Q: What does HSE06 on r2SCAN geometries give for an O atom (bonded to 1 Ga and 3 Zn; 2.98 Å from the defect) at an O vacancy (charge 0; the missing O was bonded to 2 Ga and 1 Zn; nearest metals Ga at 1.4 Å, Ga at 1.6 Å, Zn at 1.7 Å, Zn at 3.3 Å and Zn at 3.4 Å) in amorphous Ga-Zn mixed oxide with a molar Ga-to-Zn ratio of 1:5 (remark: such values missed their lab check; a learned potential made the glass; the sign means little, as η is near 1)?
A: The ¹⁷O quadrupole coupling C_Q (eQV_zz/h) is -2.05 MHz.

Task: estimate the scalar-relativistic r2SCAN result for an isolated pair of neutral Co and Xe atoms (lowest electronic state found).
Answer: E(HOMO) at a distance of 2.2 Å -3.80 eV, E(HOMO) at a distance of 2.4 Å -4.01 eV, E(HOMO) at a distance of 2.6 Å -3.93 eV and E(HOMO) at a distance of 2.8 Å -3.86 eV